First-principles data

SrCaMg4In2O2 (P4/mmm), 1 + 1 superlattice
functional: r2SCAN meta-GGA
DOS within ~0.4 eV of E$_F$: 0.295 states/eV per atom

Ge$_2$BiAsSe$_2$ (P2$_1$/m), 2/2 SL
functional: DFT-LDA
DOS within ~0.4 eV of E$_F$: 0.146 states/eV per atom

Pt$_2$In$_3$Ga (Pn-3m)
functional: DFT (PBEsol)
remark: doubtful
DOS within ~0.4 eV of E$_F$: 0.352 states/eV per atom

4Hb-TaS$_2$ (P6$_3$/mmc)
functional: HSE06+D3(BJ)
DOS within ~0.4 eV of E$_F$: 0.401 states/eV per atom

Mo$_2$CoCu (Pmm2)
functional: DFT (PBEsol)
DOS within ~0.4 eV of E$_F$: 0.790 states/eV per atom
highest Γ-point phonon frequency of the simulation cell: 279.8 cm^-1

Ti$_2$MoCu (P4/mmm)
functional: r2SCAN meta-GGA
DOS within ~0.4 eV of E$_F$: 0.936 states/eV per atom

TaVCo$_2$Ni$_2$Si$_6$ (Pm), 2/2 SL
functional: DFT (PBEsol)
DOS within ~0.4 eV of E$_F$: 0.303 states/eV per atom

HfZrAg2Sn4 (P4mm)
functional: r2SCAN meta-GGA
DOS within ~0.4 eV of E$_F$: 0.406 states/eV per atom

HfI$_2$Cl (Ama2)
functional: rev-vdW-DF2
remark: doubtful
DOS within ~0.4 eV of E$_F$: 0.501 states/eV per atom

B2 CoAl (Pm-3m)
functional: HSE06 hybrid DFT
DOS within ~0.4 eV of E$_F$: 0.254 states/eV per atom

BaSrAu2Si2 (P-6m2), 1 + 1 superlattice
functional: MS-PBEl
DOS within ~0.4 eV of E$_F$: 0.567 states/eV per atom

Pd6SeS (C2/m), 2 + 2 superlattice
functional: HISS
DOS within ~0.4 eV of E$_F$: 0.242 states/eV per atom

Zn2Pt3 (R-3m)
functional: MS1
DOS within ~0.4 eV of E$_F$: 0.766 states/eV per atom

La$_4$GeSi$_3$ (Pmm2)
functional: DFT (PBEsol)
DOS within ~0.4 eV of E$_F$: 0.825 states/eV per atom

Pt$_2$CuAl$_3$ (Cmmm)
functional: rMS-RPBEl
DOS within ~0.4 eV of E$_F$: 0.233 states/eV per atom

ZrNbFe (P4/mmm), 1/1 SL
functional: DFT-LDA
DOS within ~0.4 eV of E$_F$: 0.888 states/eV per atom
degree of spin polarisation around E$_F$: 2.51 %
largest single-site spin moment (m$_{max}$): 0.658 Bohr magnetons
MCA energy (positive for easy-axis anisotropy): -0.002 meV/atom
magnetocrystalline anisotropy energy density (positive for an easy axis): -0.018 MJ/m³
orbital moment of the most magnetic element: 0.010 Bohr magnetons